Calculated properties

According to HSE06, SrTe3 (P-421m) has an electron effective mass of 0.21 m_e.